GdHfB4 (P6/mmm)
functional: DFT (r2SCAN)
largest local moment: 7.07 μB
magnetisation μ0M: 0.00 T
magnitude of the spin polarisation P at the Fermi energy: 0.00 %
energy of the lowest non-ferromagnetic order relative to the ferromagnetic state: -13 meV per magnetic atom

InCrTeO6 (P-31c)
functional: DFT (r2SCAN)
calculated band gap: 1.41 eV

orthorhombic LaGaO3 (Pnma)
functional: DFT (r2SCAN)
ρ: 7.21 g/cm³
signed distance to the hull of all other phases (positive above): -16 meV/atom
cohesive energy (E_coh): 6.02 eV atom⁻¹
observed: density 7.208 g/cm³ (perovskite, from unit-cell volume)

Nb3C2 (C2/m)
functional: r2SCAN+rVV10
plasma frequency for light polarized along a: 4.06 eV
unscreened plasma frequency along b: 3.36 eV
plasma frequency ωp along c: 3.66 eV
maximum plasma frequency over all directions: 4.12 eV